Formula & Symmetry & System & Functional & Remark & Result \\
\hline
Zr$_3$Ni$_4$Si$_2$ & P$\bar{6}$2m, no. 189 & (10$\bar{1}$0)-oriented surface, 5.4 Å film & HSE06 & - & work function Φ 3.62 eV \\
UNi4Zn & F-43m & - & HSE06 & - & D(E) averaged from about 0.4 eV below to about 0.4 eV above E$_F$ 0.684 states/eV per atom \\
HfNb$_2$P & Cmcm, no. 63 & - & PET-OMat-S (machine-learned potential) & - & enthalpy of formation -0.76 eV/atom \\
Pb2HgS3 & C2/m & (100) surface, 6.0 Å film & HISS+SOC & - & ionization energy 5.13 eV \\
Ti$_4$CoRh & P4/mmm, no. 123 & - & r2SCAN & - & length of lattice vector a 3.011 Å; c-axis length 9.715 Å; mass density 6.661 g/cm^3; mean distance to the closest neighbouring atom 2.630 Å; mean bond length at the Co site for 8-fold coordination 2.592 Å \\
Ga$_6$P$_5$As & P2, no. 3 & neutral gallium vacancy (next to 1 As and 3 P), 24-atom cell & r2SCAN & - & average outward breathing displacement of the defect's nearest neighbours -0.062 Å; largest atomic shift in the host crystal 0.182 Å \\
Fe$_7$Co$_2$ & P$\bar{3}$m1, no. 164 & (10$\bar{1}$0)-oriented surface, 10.3 Å film & PBEsol & - & theoretical band gap 0.00 eV \\
Pt$_3$Cu$_2$ & P4/m, no. 83 & (110)-oriented surface, 17.2 Å film & MEAM (force field) & - & surface energy per unit area 2.02 J m⁻² \\
Sc$_2$Cu$_2$Bi & P4/mbm, no. 127 & neutral scandium vacancy, 30-atom cell & HSE06 & - & D(E) averaged from about 0.4 eV below to about 0.4 eV above E$_F$ 0.441 states/eV per atom \\
Na$_2$ZrTeO$_6$ & R$\bar{3}$, no. 148 & (11$\bar{2}$0)-oriented surface, 8.3 Å film & PBEsol & - & CBM depth below vacuum 4.65 eV \\
SrNi$_2$F$_6$ & C2/m, no. 12 & - & TM & - & V/N 13.8 A^3/atom \\
Bi$_2$O$_2$BrI & - & neutral iodine antisite on the bromine site in a sheet, 24-atom cell & PBEsol & doubtful & CBM depth below vacuum 4.83 eV \\
TaMo$_{15}$ & Pm$\bar{3}$m, no. 221 & - & vdW-DF2 & - & D(E) averaged from about 0.4 eV below to about 0.4 eV above E$_F$ 0.630 states/eV per atom \\
YScAu$_2$Ga$_2$ & - & (11$\bar{2}$0) slab, about 9 Å thick, with Hg for the outermost Au & r2SCAN & - & work function Φ 4.54 eV \\
ZrTaSn$_2$S$_8$ & P2/m, no. 10 & neutral sulfur vacancy (site 1 of 4), 24-atom cell & HSE06+D3(BJ) & - & D(E) averaged from about 0.4 eV below to about 0.4 eV above E$_F$ 0.189 states/eV per atom \\
Mg$_{14}$CuAl & P$\bar{6}$m2, no. 187 & neutral aluminum antisite on the magnesium site (next to 2 Cu and 10 Mg), 48-atom cell & PBEsol & doubtful & D(E) averaged from about 0.4 eV below to about 0.4 eV above E$_F$ 0.365 states/eV per atom \\